First-principles data

| formula | system | method | remark | result |
|---|---|---|---|---|
| amorphous In-Ga-Zn oxide (In:Ga:Zn = 5:1:3) | O atom (bonded to 1 In and 2 Ga; to 1 In, 2 Ga and 1 Zn without the defect; 2.67 Å from the defect) at an O vacancy (charge +2; the missing O was bonded to 3 In and 1 Zn; nearest metals In at 2.3 Å, In at 2.3 Å, Zn at 2.6 Å, In at 2.6 Å and In at 3.7 Å) | LAK on r2SCAN geometries | such values missed their lab check; a learned potential made the glass | quadrupole coupling C_Q of ¹⁷O 4.20 MHz |
| amorphous InGaZnO4 (cooled at 270 K/ps) | O atom (bonded to 1 In, 1 Ga and 2 Zn at 1.89 to 2.17 Å), defect-free, quenched sample 1 | r2SCAN with semicore states | such values missed their lab check; a learned potential made the glass | quadrupole coupling C_Q of ¹⁷O -2.27 MHz |
| a-In-Ga-O (cation ratio In:Ga = 1:1) | O atom (bonded to 1 In and 2 Ga; 2.84 Å from the defect) at interstitial H (charge -1; as H on metal; nearest metals In at 1.8 Å, Ga at 2.3 Å, Ga at 2.9 Å, In at 3.0 Å and Ga at 3.2 Å) | HSE06 on r2SCAN geometries | such values missed their lab check; a learned potential made the glass; usually not the lowest form at this charge | quadrupole coupling C_Q of ¹⁷O 5.38 MHz |
| a-In–Ga–Zn–O with cation ratio In:Ga:Zn = 3:1:2 | O atom (bonded to 1 In, 1 Ga and 2 Zn; 2.78 Å from the defect) at an O vacancy (charge 0; the missing O was bonded to 1 In and 3 Zn; nearest metals In at 1.7 Å, Zn at 2.0 Å, Zn at 2.3 Å, Zn at 2.5 Å and Zn at 3.4 Å) | r²SCAN | such values missed their lab check; a learned potential made the glass; it may ionize in a larger cell | quadrupole coupling C_Q of ¹⁷O 2.76 MHz; field-gradient asymmetry η 0.30 |
| amorphous In-Ga-Zn oxide (In:Ga:Zn = 1:1:2) | O atom (bonded to 1 Ga and 2 Zn; 3.43 Å from the defect) at an O vacancy holding one H (charge -1; as H on metal; the missing O was bonded to 2 In and 2 Zn; nearest metals In at 1.7 Å, Zn at 1.9 Å, Zn at 2.0 Å, Zn at 2.6 Å and Zn at 3.3 Å) | LAK on r2SCAN geometries | such values missed their lab check; a learned potential made the glass; it may ionize in a larger cell; metals trap two of the electrons, and in HSE06 such forms are almost never as stable as charge +1; includes a lasting rearrangement of the glass | quadrupole coupling C_Q of ¹⁷O 3.92 MHz |
| a-In–Ga–Zn–O with cation ratio In:Ga:Zn = 1:1:4 | O atom (bonded to 1 In, 1 Ga and 1 Zn; 2.81 Å from the defect) at an O vacancy holding one H (charge -1; as H on metal; the missing O was bonded to 2 Ga and 1 Zn; nearest metals Ga at 1.8 Å, Zn at 1.9 Å, Ga at 2.7 Å, Ga at 3.1 Å and Ga at 3.4 Å) | HSE06 on r2SCAN geometries | such values missed their lab check; a learned potential made the glass; it may ionize in a larger cell; metals trap two of the electrons, and in HSE06 such forms are almost never as stable as charge +1 | quadrupole coupling C_Q of ¹⁷O -3.20 MHz |
| a-In–Ga–Zn–O with cation ratio In:Ga:Zn = 4:2:3 | O atom (bonded to 2 In, 1 Ga and 1 Zn; to 2 In and 1 Ga without the defect; 2.76 Å from the defect) at an O vacancy holding one H (charge +1; as H on metal; the missing O was bonded to 1 In, 1 Ga and 2 Zn; nearest metals Zn at 1.8 Å, Zn at 2.1 Å, In at 2.5 Å, Ga at 2.9 Å and Zn at 3.4 Å) | r²SCAN | such values missed their lab check; a learned potential made the glass | quadrupole coupling C_Q of ¹⁷O -3.24 MHz; field-gradient asymmetry η 0.11 |
| Ga2O3 (amorphous) | O atom (bonded to 3 Ga; 3.47 Å from the defect) at an O vacancy (charge +2; the missing O was bonded to 3 Ga; nearest metals Ga at 2.2 Å, Ga at 2.4 Å, Ga at 2.7 Å, Ga at 3.4 Å and Ga at 3.5 Å) | LAK on r2SCAN geometries | such values missed their lab check; a learned potential made the glass | quadrupole coupling C_Q of ¹⁷O 5.79 MHz |
| a-In–Ga–Zn–O with cation ratio In:Ga:Zn = 3:2:1 | O atom (bonded to 3 In and 1 Ga at 1.86 to 2.41 Å), defect-free, quenched sample 2 | r²SCAN | such values missed their lab check; a learned potential made the glass | quadrupole coupling C_Q of ¹⁷O -2.99 MHz; field-gradient asymmetry η 0.42 |
| a-In–Ga–Zn–O with cation ratio In:Ga:Zn = 2:1:2 | O atom (bonded to 3 Zn; 2.75 Å from the defect) at interstitial H (charge +1; as a hydroxyl; nearest metals In at 2.6 Å, In at 2.7 Å, Zn at 2.7 Å, Zn at 2.8 Å and Zn at 3.0 Å) | LAK on r2SCAN geometries | such values missed their lab check; a learned potential made the glass | quadrupole coupling C_Q of ¹⁷O 2.67 MHz |
| amorphous In-Ga-Zn oxide (In:Ga:Zn = 4:1:1) | O atom (bonded to 2 In and 1 Ga; to 3 In and 1 Ga without the defect; 3.66 Å from the defect) at interstitial H (charge -1; as H on metal; nearest metals In at 1.9 Å, In at 2.1 Å, In at 2.9 Å, In at 3.0 Å and Zn at 3.4 Å) | LAK on r2SCAN geometries | such values missed their lab check; a learned potential made the glass; usually not the lowest form at this charge; the sign means little, as η is near 1 | quadrupole coupling C_Q of ¹⁷O 3.16 MHz |
| a-In-Ga-O (cation ratio In:Ga = 3:1) | O atom (bonded to 2 In and 2 Ga at 1.88 to 2.19 Å), defect-free, quenched sample 4 | r2SCAN with semicore states | such values missed their lab check; a learned potential made the glass | quadrupole coupling C_Q of ¹⁷O -2.71 MHz |
| a-In–Ga–Zn–O with cation ratio In:Ga:Zn = 2:1:1 | O atom (bonded to 1 In, 1 Ga and 1 Zn; 3.93 Å from the defect) at an O vacancy (charge +2; the missing O was bonded to 1 In, 2 Ga and 1 Zn; nearest metals Ga at 2.1 Å, Ga at 2.2 Å, In at 2.7 Å, Ga at 3.0 Å and Zn at 3.1 Å) | HSE06 on r2SCAN geometries | such values missed their lab check; a learned potential made the glass; includes a lasting rearrangement of the glass | quadrupole coupling C_Q of ¹⁷O 4.75 MHz |
| a-In–Ga–Zn–O with cation ratio In:Ga:Zn = 2:3:1 | O atom (bonded to 2 In and 1 Ga; to 3 In and 1 Ga without the defect; 2.19 Å from the defect) at an O vacancy holding one H (charge +1; as H on metal; the missing O was bonded to 1 In and 2 Ga; nearest metals Ga at 2.0 Å, In at 2.0 Å, Ga at 2.4 Å, Ga at 3.5 Å and Zn at 3.5 Å) | LAK on r2SCAN geometries | such values missed their lab check; a learned potential made the glass; the sign means little, as η is near 1 | quadrupole coupling C_Q of ¹⁷O -4.04 MHz |
| a-In–Ga–Zn–O with cation ratio In:Ga:Zn = 1:3:2 | O atom (bonded to 1 Ga and 3 Zn; 3.02 Å from the defect) at an O vacancy (charge +2; the missing O was bonded to 1 In, 1 Ga and 2 Zn; nearest metals In at 2.4 Å, Zn at 2.5 Å, Zn at 2.8 Å, Ga at 3.0 Å and Ga at 3.3 Å) | LAK on r2SCAN geometries | such values missed their lab check; a learned potential made the glass | quadrupole coupling C_Q of ¹⁷O 2.10 MHz |
| a-In–Ga–Zn–O with cation ratio In:Ga:Zn = 1:2:1 | O atom (bonded to 1 In, 1 Ga and 1 Zn at 1.84 to 2.14 Å), defect-free, quenched sample 2 | LAK on r2SCAN geometries | such values missed their lab check; a learned potential made the glass | quadrupole coupling C_Q of ¹⁷O 4.54 MHz |
| a-In–Ga–Zn–O with cation ratio In:Ga:Zn = 1:3:6 | O atom (bonded to 2 In, 1 Ga and 1 Zn; 3.03 Å from the defect) at an O vacancy holding one H (charge +1; as H on metal; the missing O was bonded to 1 In, 2 Ga and 1 Zn; nearest metals Ga at 1.8 Å, Zn at 1.9 Å, In at 2.6 Å, Ga at 2.9 Å and Ga at 3.3 Å) | HSE06 on r2SCAN geometries | such values missed their lab check; a learned potential made the glass; includes a lasting rearrangement of the glass; the sign means little, as η is near 1 | quadrupole coupling C_Q of ¹⁷O 4.37 MHz |
| a-In–Ga–Zn–O with cation ratio In:Ga:Zn = 2:2:1 | O atom (bonded to 2 In, 1 Ga and 1 Zn at 1.92 to 2.35 Å), defect-free, quenched sample 3 | r²SCAN | such values missed their lab check; a learned potential made the glass | quadrupole coupling C_Q of ¹⁷O -2.90 MHz; field-gradient asymmetry η 0.63 |
| a-Ga-Zn-O (cation ratio Ga:Zn = 5:1) | O atom (bonded to 3 Ga; 3.91 Å from the defect) at an O vacancy (charge 0; the missing O was bonded to 3 Ga; nearest metals Ga at 1.6 Å, Ga at 1.6 Å, Ga at 2.3 Å, Ga at 3.3 Å and Ga at 3.7 Å) | LAK on r2SCAN geometries | such values missed their lab check; a learned potential made the glass | quadrupole coupling C_Q of ¹⁷O 5.04 MHz |
| a-In-Ga-O (cation ratio In:Ga = 1:2) | O atom (bonded to 3 Ga; 3.38 Å from the defect) at an O vacancy holding one H (charge +1; as H on metal; the missing O was bonded to 1 In and 3 Ga; nearest metals Ga at 2.1 Å, Ga at 2.1 Å, In at 2.2 Å, Ga at 2.4 Å and Ga at 3.2 Å) | r²SCAN | such values missed their lab check; a learned potential made the glass | quadrupole coupling C_Q of ¹⁷O 3.87 MHz; field-gradient asymmetry η 0.34 |
| amorphous In-Ga-Zn oxide (In:Ga:Zn = 10:1:1) | O atom (bonded to 4 In at 2.09 to 2.30 Å), defect-free, quenched sample 3 | r²SCAN | such values missed their lab check; a learned potential made the glass | quadrupole coupling C_Q of ¹⁷O -2.81 MHz; field-gradient asymmetry η 0.49 |
| In2O3 (amorphous) | O atom (bonded to 4 In at 2.11 to 2.23 Å), defect-free, quenched sample 1 | r2SCAN with semicore states | such values missed their lab check; a learned potential made the glass; the sign means little, as η is near 1 | quadrupole coupling C_Q of ¹⁷O -2.08 MHz |